Crystal & Space group & System & Functional & Remark & Result \\
\hline
CuAuAl2O4 & P-6m2 & 1 + 1 superlattice & GAM & - & B0 151 GPa \\
CsRbLiInH6 & P3m1 & - & GGA-PBEsol & - & enthalpy of formation -0.16 eV atom⁻¹ \\
CuAlCOCl4 & P-1 & +0.5% [100] uniaxial strain & rVV10 & without LO-TO splitting & ω_max(Γ) 2078 1/cm \\
Ba3SrSi2S8 & C2 & - & HSE & - & B0 32 GPa \\
FeCoGe4 (iron cobalt germanide) & Cmmm & - & r²SCAN & - & lattice constant a 8.110 Å; unit-cell parameter b 8.129 Å; unit cell dimension c 3.021 Å; ρ_calc 6.759 g/cm3; avg. NN distance rNN 2.295 Å; mean nearest-neighbour (NN) distance of iron for a coordination number of 6 2.308 Å \\
ScInN2 & I41/amd & - & r²SCAN & - & V/N 12.1 Å³/atom \\
Cs2KRbAu4Se4 & Imm2 & +1% [100] uniaxial strain & r²SCAN & - & longest Se bond length in the first coordination shell 2.441 Å; avg. transverse strain εT -0.034 % \\
intermetallic Mn2GaBi3 & P-4m2 & - & GGA-PBEsol & without LO-TO splitting & ω_max(Γ) 168 1/cm \\
Y3LiAl3Ge2 & P-62m & - & PET-MAD-S 1.6 (machine-learned potential) & without LO-TO splitting & ω_max(Γ) 431 1/cm \\
Sc3AlB8 (scandium aluminum boride) & P6/mmm & - & PET-OMAD-S (machine-learned potential) & - & V/N 9.4 Å³/atom \\
Ca2Y4SO7 & R3m & - & r2SCAN+D3(BJ)-ATM & doubtful & direction-averaged hole mass mh (harmonic mean) 1.581 m_0 \\
intermetallic CrRh2 & Immm & - & r2SCAN+rVV10 & not the ground state; doubtful & theoretical VBM–CBM gap 0.00 eV \\